formula; functional; remark; reaction energy with each species adsorbed separately [eV]
isomerization of the cyclic adsorbate cyclo[CCCH(O)CHCHCH]* to ring-opened CHCHCHCCCHO* on Mo(110); RPBE//rev-vdW-DF2; not checked against measurements; -0.74
the reaction CH3C(C)CHC(CH3)CHO* → CH3C(C)CC(CH3)CHO* + H* on Ru(10-11); RPBE//rev-vdW-DF2; not checked against measurements; -0.22
CH3CH2CH3* -> CH3CH2CH2* + H* on δ-Ni2Si(100) with Ni termination, in the b < a < c setting; rev-vdW-DF2; not checked against measurements; 0.39
the reaction C6H6* → cyclo[CCHCHCHCHCH]* + H* on Si-terminated C49-TiSi2(021) (axes a < c < b); RPBE//rev-vdW-DF2; not checked against measurements; -0.01
the reaction CCN* → C2* + N* on Ni/Si-terminated NiSi(111); rev-vdW-DF2; not checked against measurements; 0.30
surface step AlH3(N(CH3)3)* → AlH2(N(CH3)3)* + H* on the Al/Co-terminated CoAl(110) surface; RPBE//rev-vdW-DF2; this method puts whole depositions too far uphill; -0.10
cleavage of hydrogen from surface-bound AlHCl2, with AlCl2 and H both staying adsorbed, on θ-CuAl2(001) terminated by aluminum; r²SCAN+rVV10//rev-vdW-DF2; this method puts whole depositions too far uphill; 0.30
dissociation of adsorbed CCHCHCCHC(C)O into adsorbed CCHCHCCHCC and O on Rh(211); RPBE//rev-vdW-DF2; not checked against measurements; -0.17